crystal	system	theory	remark	result
Ti-alloyed polar Pca2₁ HfO₂ with Ti on 6.25% of cation sites	clamped to the polar phase's (001) plane at 0% biaxial strain, in its own lowest orientation, one quasi-random Hf30Ti2O64 cell	r2SCAN+rVV10	-	volume per cation site 32.82 Å³; mean in-plane stress (positive if tensile) 0.0 GPa
polar orthorhombic (Pca21) Hf0.5Zr0.5O2 with uncompensated vacancies on 1.56% of the O sites	clamped to the polar phase's (111) plane at -2% biaxial strain, in its own lowest orientation, one quasi-random Hf16Zr16O63 cell	r2SCAN+rVV10	-	volume per cation site 32.68 Å³; mean in-plane stress (positive if tensile) -8.4 GPa
wurtzite-type GaN with magnesium substituted on 12.5% and tungsten on 4.17% of the cation sites	stress-free, one quasi-random Ga40Mg6W2N48 cell	r2SCAN+rVV10	-	volume per cation site 23.23 Å³; c/a ratio 1.615; mean internal parameter u 0.3791
polar orthorhombic (Pca21) ZrO2 with Ba on 3.12% of the cation sites and Mo on 3.12% of the cation sites	stress-free, one quasi-random Zr30BaMoO64 cell, uniform polarization reversal with oxygen crossing the cation planes, through Pbcm	r2SCAN+rVV10	-	volume per cation site (at the transition state) 33.64 Å³; calculated band gap (at the transition state) 1.95 eV
tetragonal (P42/nmc) phase of ZrO₂ doped with Ho on 18.8% of cation sites, with 4.69% of the O sites vacant for charge compensation	stress-free, one quasi-random Zr26Ho6O61 cell	r2SCAN+rVV10	nearer to cubic than to tetragonal	volume per cation site 34.01 Å³
wurtzite AlN containing 33.3 at.% yttrium relative to total cations	(0001) film at +2% biaxial strain, one quasi-random Al32Y16N48 cell, lowest unconstrained path found for polarization reversal in 48 formula units	r2SCAN+rVV10	-	volume per cation site (at the transition state) 26.02 Å³; c/a ratio (at the transition state) 1.512; calculated band gap (at the transition state) 2.81 eV
Cd-doped layered hexagonal ZnS (8.33% of cation sites, layers held flat)	stress-free, one quasi-random Zn44Cd4S48 cell	r2SCAN+rVV10	-	volume per cation site 39.77 Å³; c/a ratio 1.466
FE-phase HfO₂ (Pca21) with [La] = 12.5% of cation sites, compensating [V_O] = 3.12% of O sites and the dopants filling consecutive cation c-planes one by one	stress-free, Hf28La4O62 cell	r2SCAN+rVV10	the polar phase is strongly distorted	volume per cation site 34.35 Å³; mean polar displacement of the anions from their fluorite sites 0.236 Å
layered hexagonal (held flat) AlN with Mg on 12.5% of the cation sites and Zr on 12.5% of the cation sites, with the dopants filling whole columns along c	stress-free, Al36Mg6Zr6N48 cell	r2SCAN+rVV10	-	volume per cation site 21.19 Å³; c/a ratio 1.281
antipolar Pbca HfO₂ co-doped with 3.12% La and 3.12% Y on the cation sublattice and charge-compensated by 1.56% vacancies on the O sublattice	stress-free, one quasi-random Hf30LaYO63 cell	r2SCAN+rVV10	-	volume per cation site 33.35 Å³
polar o-phase (Pca21) HfO₂ containing uncompensated O vacancies at a site concentration of 3.12%	(111) film at 0% biaxial strain, Hf32O62 cell, uniform polarization reversal through the tetragonal structure	r2SCAN+rVV10	-	volume per cation site (at the transition state) 33.03 Å³; calculated band gap (at the transition state) 1.64 eV
polar orthorhombic HfO₂ (space group 29) with cation-site Nd at 6.25% and compensating O vacancies on 1.56% of the O sublattice	clamped to the polar phase's (111) plane at 0% biaxial strain, in its own lowest orientation, one quasi-random Hf30Nd2O63 cell	r2SCAN+rVV10	-	volume per cation site 33.70 Å³; mean in-plane stress (positive if tensile) 0.2 GPa
polar orthorhombic ZrO₂ (space group 29) with cation-site La at 6.25% and compensating O vacancies on 1.56% of the O sublattice	(111) film at -3% biaxial strain, one quasi-random Zr30La2O63 cell, uniform polarization reversal with the polar and spacer layers swapping roles	r2SCAN+rVV10	-	volume per cation site (at the transition state) 33.72 Å³; calculated band gap (at the transition state) 3.82 eV
zinc blende Zn₀.₆₇Mg₀.₃₃O doped with Ga on 4.17% of cation sites, charge-compensated by cation vacancies on 2.08% of cation sites	stress-free, one quasi-random Zn29Mg16Ga2O48 cell	r2SCAN+rVV10	-	volume per cation site 23.42 Å³
polar orthorhombic ZrO₂ (space group 29) with cation-site Eu at 6.25% and compensating O vacancies on 1.56% of the O sublattice	stress-free, one quasi-random Zr30Eu2O63 cell	r2SCAN+rVV10	-	volume per cation site 34.43 Å³; mean polar displacement of the anions from their fluorite sites 0.258 Å
polar orthorhombic (Pca21) ZrO₂	(011) film at 0% biaxial strain, lowest unconstrained path found for polarization reversal in 32 formula units	r2SCAN+rVV10	-	volume per cation site (at the transition state) 34.09 Å³; calculated band gap (at the transition state) 4.72 eV
zinc blende GaN with Li on 2.08% of the cation sites and Hf on 4.17% of the cation sites	stress-free, one quasi-random Ga45Hf2LiN48 cell	r2SCAN+rVV10	-	volume per cation site 22.93 Å³
Ba/W co-doped orthorhombic Pbcn HfO₂ with 6.25% Ba and 6.25% W on the cation sites	stress-free, one quasi-random Hf28Ba2W2O64 cell	r2SCAN+rVV10	-	volume per cation site 36.54 Å³
antipolar orthorhombic Pbca HfO₂ with an yttrium cation fraction of 6.25% and a compensating oxygen-vacancy concentration of 1.56% of O sites	clamped to the polar phase's (001) plane at -3% biaxial strain, in its own lowest orientation, one quasi-random Hf30Y2O63 cell	r2SCAN+rVV10	-	volume per cation site 32.84 Å³; mean in-plane stress (positive if tensile) -4.3 GPa
wurtzite ZnO with Na on 16.7% of the cation sites and Ga on 16.7% of the cation sites	stress-free, one quasi-random Zn32Na8Ga8O48 cell, lowest unconstrained path found for polarization reversal in 48 formula units	r2SCAN+rVV10	-	volume per cation site (at the transition state) 24.58 Å³; c/a ratio (at the transition state) 1.585; calculated band gap (at the transition state) 0.92 eV
polar orthorhombic (Pca21) ZrO2 with In on 6.25% of the cation sites and compensating vacancies on 1.56% of the O sites	(111) film at 0% biaxial strain, one quasi-random Zr30In2O63 cell, uniform polarization reversal with oxygen crossing the cation planes, through Pbcm	r2SCAN+rVV10	-	volume per cation site (at the transition state) 33.67 Å³; calculated band gap (at the transition state) 3.79 eV
antipolar orthorhombic Pbca Hf₀.₅Zr₀.₅O₂ with a strontium cation fraction of 3.12% and a compensating oxygen-vacancy concentration of 1.56% of O sites	clamped to the polar phase's (111) plane at +1% biaxial strain, in its own lowest orientation, one quasi-random Zr16Hf15SrO63 cell	r2SCAN+rVV10	-	volume per cation site 34.11 Å³; mean in-plane stress (positive if tensile) 4.5 GPa
(Li, Y) co-doped layered hexagonal ZnO with 8.33% Li and 8.33% Y on the cation sites, layers held flat	stress-free, one quasi-random Zn40Li4Y4O48 cell	r2SCAN+rVV10	-	volume per cation site 23.19 Å³; c/a ratio 1.309
polar orthorhombic (Pca21) Hf0.5Zr0.5O2 with Mg on 3.12% of the cation sites and Ta on 6.25% of the cation sites	stress-free, one quasi-random Zr15Hf14Ta2MgO64 cell, lowest unconstrained path found for polarization reversal in 32 formula units	r2SCAN+rVV10	-	volume per cation site (at the transition state) 32.99 Å³; calculated band gap (at the transition state) 4.23 eV
polar orthorhombic (Pca21) ZrO2 with Y on 6.25% of the cation sites and Mo on 3.12% of the cation sites	stress-free, one quasi-random Zr29Y2MoO64 cell	r2SCAN+rVV10	-	volume per cation site 34.15 Å³; mean polar displacement of the anions from their fluorite sites 0.282 Å
Ce-alloyed polar Pca2₁ ZrO₂ with Ce on 12.5% of cation sites	(001) film at 0% biaxial strain, one quasi-random Zr28Ce4O64 cell, uniform polarization reversal with the polar and spacer layers swapping roles	r2SCAN+rVV10	-	volume per cation site (at the transition state) 34.89 Å³; calculated band gap (at the transition state) 2.49 eV
non-polar orthorhombic (Pbcn) HfO2 with Sn on 6.25% of the cation sites	clamped to the polar phase's (001) plane at +2% biaxial strain, in its own lowest orientation, one quasi-random Hf30Sn2O64 cell	r2SCAN+rVV10	-	volume per cation site 37.69 Å³; mean in-plane stress (positive if tensile) 12.1 GPa
wurtzite-type GaN with beryllium substituted on 4.17% and silicon on 4.17% of the cation sites	stress-free, one quasi-random Ga44Be2Si2N48 cell, uniform polarization reversal through the layered hexagonal structure	r2SCAN+rVV10	-	volume per cation site (at the transition state) 21.80 Å³; c/a ratio (at the transition state) 1.443; calculated band gap (at the transition state) 1.99 eV
polar o-phase HfO₂ (Pca21, No. 29) with anion-site fractions of 3.12% N and 3.12% F	stress-free, Hf32O60N2F2 cell, uniform polarization reversal through the tetragonal structure	r2SCAN+rVV10	the tetragonal structure is distorted	volume per cation site (at the transition state) 33.39 Å³; calculated band gap (at the transition state) 4.86 eV
wurtzite AlN with Be on 8.33% of the cation sites and Zr on 8.33% of the cation sites	stress-free, one quasi-random Al40Be4Zr4N48 cell, uniform polarization reversal through the layered hexagonal structure	r2SCAN+rVV10	-	volume per cation site (at the transition state) 20.03 Å³; c/a ratio (at the transition state) 1.287; calculated band gap (at the transition state) 2.26 eV
O-substituted wurtzite Al₀.₇₅Sc₀.₂₅N (anion-site fraction 6.25%) with compensating cation vacancies (cation-site fraction 2.08%)	(0001) film at 0% biaxial strain, one quasi-random Al35Sc12N45O3 cell, lowest unconstrained path found for polarization reversal in 48 formula units	r2SCAN+rVV10	-	volume per cation site (at the transition state) 22.64 Å³; c/a ratio (at the transition state) 1.564; calculated band gap (at the transition state) 3.61 eV
polar orthorhombic (Pca21) ZrO₂ with Sc on 6.25% of the cation sites and H on 3.12% of the anion sites	stress-free, one quasi-random Zr30Sc2O62H2 cell, lowest unconstrained path found for polarization reversal in 32 formula units	r2SCAN+rVV10	-	volume per cation site (at the transition state) 33.81 Å³; calculated band gap (at the transition state) 4.47 eV